DFT results

* Ca6SnO8 (No. 225), substitutional Fe impurity at the Sn site (FeSn), 1 in every 4 substituted: PBEsol substitution energy 2.11 eV
* LiCeCu2P2, (11-20) film, approx. thickness 8 Å, Lu instead of the outermost Ce: HSE06 (remark: doubtful) electron affinity 3.63 eV
* Sc4GeS3 (I4/mmm): SevenNet-0 (machine-learned potential) elastic constant C44 20.13 GPa, Poisson's ratio (Hill average) 0.336, longitudinal speed of sound in a polycrystal 5.711 km/s, transverse speed of sound in a polycrystal 2.838 km/s, elastic Debye temperature 357.9 K
* Sc4Cu2ZnAl (No. 166), neutral Zn vacancy (VZn), 32-atom host supercell: PBEsol density of states within about 0.4 eV of the Fermi level 0.913 states/eV per atom